Simulation summary

## Mg3Hg3Se5Te [P3m1]
DFT (LDA) results
volume: 28.4 Å³/atom

## tetragonal ordered Cd0.5Hg0.5Se [P4/mmm], at a pressure of 0.5 GPa
PET-MAD-S 1.6 (machine-learned potential) results
volume: 23.4 Å³/atom

## trigonal ordered ZrS0.2Se1.8 [P3m1], under biaxial strain of -2% in the (0001) plane
rVV10 results
volume: 25.0 Å³/atom

## triclinic GaCd2LiSe3S [P1]
DFT-r2SCAN results
volume: 25.2 Å³/atom